Crystal & Symmetry & Case & Method & Remark & Result \\
\hline
indium zinc oxide (amorphous, 1 In per 2 Zn) & - & H atom (neighbours Zn at 1.64 Å (which has 3 O), Zn at 1.73 Å (3 O); nearest O at 2.65 and 2.77 Å) at an O vacancy holding one H (charge 0; as H on metal; the missing O was bonded to 1 In and 3 Zn; nearest metals Zn at 2.0 Å, Zn at 2.2 Å, Zn at 2.3 Å, In at 2.4 Å and Zn at 2.7 Å) & LAK on r2SCAN geometries & a learned potential made the glass; it may ionize in a larger cell; this form is never the stable one in HSE06 & s-like net spin within the atom's PAW radius 0.007 electrons \\
amorphous oxide with a metal composition of In:Ga:Zn = 10:1:1 & - & O atom (bonded to 2 In and 1 Zn; 2.89 Å from the defect) at an O vacancy (charge 0; the missing O was bonded to 3 In; nearest metals In at 1.5 Å, In at 1.9 Å, In at 2.6 Å, In at 3.0 Å and In at 3.5 Å) & HSE06 on r2SCAN geometries & such values missed their lab check; a learned potential made the glass & oxygen-17 quadrupolar coupling C_Q 5.76 MHz \\
dissociation of adsorbed CH3CH2CH2 into adsorbed CH3CHCH2 and H on Ir(111) & - & - & harmonic transition-state theory on RPBE//rev-vdW-DF2 & - & log10 of the forward rate coefficient in s⁻¹ at 200 °C 8.6; log10 of the forward rate coefficient in s⁻¹ at 300 °C 9.3; log10 of the forward rate coefficient in s⁻¹ at 400 °C 9.9; log10 of the site-normalized backward rate constant in s⁻¹ at unit coverages, 300 °C 7.1 \\
monoclinic HfO2 & P21/c & Al on Hf's site, charge +1, spin 1, about C1 symmetry, nucleus: O with 3 Hf at 2.05 to 2.15 Å, 4.65 Å from the atom with the most spin & r2SCAN on HSE06 geometries & a lower, rearranged state exists; in a test radical the isotropic part was over 25% off the all-electron value & isotropic part of the ¹⁷O hyperfine tensor -8.86 MHz; A_dip(¹⁷O) (A∥ = A_iso + 2A_dip) -8.68 MHz \\
Hf(OEt)4 adsorbed on α-cristobalite SiO2(101) with 4.9 single silanols per nm² & - & undissociated, 0.61 molecules/nm² & HSE06-D3//r2SCAN+rVV10 & the same calculation in r2SCAN+rVV10 missed its lab check; counts from the monomer, though the vapour can be largely dimers; at best metastable, as a reacted form is lower in r2SCAN+rVV10 & adsorption energy E_ads (negative = exothermic) -1.52 eV \\
amorphous In-Zn oxide (In:Zn = 2:1) & - & Zn atom (neighbours O at 1.91, 1.94, 1.99 and 2.12 Å; nearest metal Zn at 3.03 Å), defect-free, quenched sample 1 & HSE06 ΔSCF on r2SCAN geometries & not checked against measurements; a learned potential made the glass & ΔE_B(Zn 2p) with respect to the pristine-film Zn average -0.08 eV \\
gaseous Co(NO) & - & name: nitrosylcobalt & ωB97M-V//ωB97X-D3(BJ) & a ground state's spin is unsure; spin-contaminated; lacks the spin-orbit correction; a species has a lower electronic state than the one used; not a one-electron transition, so may not be a spectrum's first strong band & cobalt 3d content of the orbital vacated by vertical electron removal 100 %; √⟨r²⟩ of the orbital emptied upon vertical ionization 0.7 Å \\
h-BN & - & substitutional Mn impurity at the B site (MnB) & DD-RSH-CAM & - & nearest-neighbor Mn-N distance (charge state -2) 1.97 Å; distance of the Mn atom from the lattice site, charge -2 1.13 Å \\
gaseous Si(nBu)Cl3 & - & name: butyltrichlorosilane & PBE0-D3(BJ)//ωB97X-D3(BJ) & not checked against measurements & vertical ionization energy 10.42 eV; adiabatic IP 9.68 eV; vertical photodetachment energy of the anion 2.54 eV \\
gas-phase dissociative electron attachment e⁻ + Ti(NCO)(OMe)3 → Ti(OMe)3 + NCO⁻ & - & - & B2GP-PLYP-D3(BJ)//ωB97X-D3(BJ) & not checked against measurements & thermodynamic energy threshold E_thr at 0 K 1.03 eV \\
the gas-phase reaction GeH3(OiPr) → GeH2 + iPrOH & - & - & CCSD(T)//PBE0-D3(BJ) & not checked against measurements & ΔrH(298 K) 170.1 kJ/mol \\
glassy Al2O3 & - & reaction Al-O + NH3 → Al-NH2 + H-O of one molecule with one Al-O bond, for one representative 1.77 Å Al–O bond, attacked Al coordinated by 4 O, leaving O by 3 Al, at 115° and 118° to the breaking bond & r2SCAN+rVV10 & barely checked against measurements; a learned potential made the glass; other bonds change too; probably about 0.2 eV too low, to judge by coupled cluster on molecules; the search is unsure in glasses with a metal; includes the molecule's move from another atom, where it may react more easily; the attacked bond doesn't fully break; a higher saddle may lie on the way & activation energy relative to the molecule's lowest-energy state next to the bond 1.38 eV \\
anatase TiO2 with 2 Ta for Ti and 2 N for O in 8 formula units & - & lowest arrangement found, stress-free, space group P2221, the ideal anatase cell's axes a ≤ b & PBEsol on r2SCAN+rVV10 geometries & not checked against measurements & a-axis Born effective charge averaged over the Ti atoms 6.38 e; mean Born charge of titanium in the b direction 6.38 e; ⟨Z*_cc⟩ of Ti 6.05 e; a-axis Born effective charge averaged over the Ta atoms 7.76 e; mean Born charge of tantalum in the b direction 7.76 e; ⟨Z*_cc⟩ of Ta 5.94 e \\
InSb & - & substitutional Ti impurity at the In site (TiIn) & DD-RSH-CAM & an unsure finite-size correction; spin-orbit coupling matters here, and is left out; less sure for a partly filled d or f shell; a charge may not be stable; this method missed its lab check & acceptor level (0/−1) above E_v 0.41 eV; acceptor level (0/−1) below E_c 0.03 eV \\
bare Mo(110) slab & - & reaction [C5H7O2]* + Mo(PhEt)2 → [C5H7O2]Mo(PhEt)* + PhEt (Mo(PhEt)2 = bis(ethylbenzene)molybdenum) at a full inhibitor layer of acetylacetone (enol) (bound by Hacac → C5H7O2* + ½ H2; 3.3 per nm²), slab cell with a surface area of 1.54 nm² & optB88-vdW//r2SCAN+rVV10 & not checked against measurements & net reaction energy with reactants and products at infinite separation 1.38 eV \\
Cl-doped In2O3 (Ia-3, 9.5×10²⁰ cm⁻³, 2.08% of O sites substituted) & - & without spin-orbit coupling, periodic arrangement of neutral dopant atoms, undoped bulk r2SCAN cell dimensions & DFT-r2SCAN & the same calculation in HSE06 missed its lab check & calculated E_g(doped) − E_g(undoped), taken between host-like band edges 0.017 eV \\
the gas-phase dissociation NbO(NH2)3 → Nb(NH2)3 + O & - & - & ωB97M-V//ωB97X-D3(BJ) & not checked against measurements; a structure keeps a stray imaginary mode & D_0 7.82 eV \\
reaction Ti(N(CH3)2)(Cp)* → Ti(Cp)* + N(CH3)2* on Si-terminated TiSi(210) (axes b < c < a) & - & - & harmonic transition-state theory on optB88-vdW//rev-vdW-DF2 & the same calculation in rev-vdW-DF2 missed its lab check on barriers & log10 of the forward rate coefficient in s⁻¹ at 200 °C 3.0; log10 of the forward rate coefficient in s⁻¹ at 300 °C 4.9; log10 of the forward rate coefficient in s⁻¹ at 400 °C 6.3; log10 of the site-normalized backward rate constant in s⁻¹ at unit coverages, 300 °C 11.7 \\
magnesium on hafnium's site in a stack of monoclinic HfO2(010) sandwiched between TiN(001) electrodes & - & interface 1, m-HfO2 side, 3.2 Å from the electrode's surface plane, site bonded to 7 O, 9.4×10¹³ /cm² & LAK & one site in one model; only its sign was checked against measurements & change in the barrier to electrons at the gate electrode (positive when the effective work function goes up) 0.41 eV \\
F-terminated Ge(100)-(2×1) (one F per dimer atom) & - & etch step (*Ge)GeF3 + HF(g) → *GeH + GeF4(g) (HF breaking the last Ge-Ge back bond; once the site has reacted with 2 F2), 1.28 nm² slab model & r2SCAN+rVV10 & may include the relief of strain in an etched pit & ΔE_ZPE (separated reactants → separated products) -0.01 eV \\
surface-bound NH2 on the mixed Al/Ir-terminated (110) plane of IrAl & - & lateral cell area: 1.02 nm² & RPBE//rev-vdW-DF2 & not checked against measurements; the surface itself rearranges & mean energy of formation per adsorbate from NH3(g) and H2(g) at 11.7 per nm² 0.48 eV; mean energy of formation per adsorbate from NH3(g) and H2(g) at 13.7 per nm² 0.63 eV; mean energy of formation per adsorbate from NH3(g) and H2(g) at 15.6 per nm² 0.77 eV \\
β-Si3N4(0001) with 6.0 OH and 6.0 NH per nm² & - & reaction BuSH → SBu* + H* (by S-H scission, opening one of the surface's Si-N bonds; BuSH = butanethiol), 1.50 nm² cell & rev-vdW-DF2//r2SCAN+rVV10 & not checked against measurements; the slab has a lower form & ΔE, separated reactants → adsorbed products 1.12 eV \\
amorphous oxide with a metal composition of In:Ga:Zn = 1:3:2 & - & In atom (bonded to 5 O and 1 H; to 5 O without the defect; 1.98 Å from the defect) at an O vacancy holding one H (charge -1; as H on metal; the missing O was bonded to 2 In, 1 Ga and 1 Zn; nearest metals In at 2.0 Å, In at 2.2 Å, Ga at 2.2 Å, Zn at 2.3 Å and Ga at 3.5 Å) & HSE06 on r2SCAN geometries & such values missed their lab check, which had only other elements; a learned potential made the glass; metals trap two of the electrons, and in HSE06 such forms are almost never as stable as charge +1 & ¹¹⁵In nuclear quadrupole coupling constant (C_Q) 121 MHz \\
N vacancy close to the GaN(0001)/Al2O3 interface & - & GaN (0001) Ga-face against Al2O3, interface 1, 1.5 Å into GaN, site bonded to 4 Ga & HISS & one site in one model; not converged with the cell's size; the same calculation in HSE06 missed its lab check & effective Hubbard correlation energy U of the defect at charge -1 1.55 eV; effective Hubbard correlation energy U of the defect at charge -2 -0.37 eV \\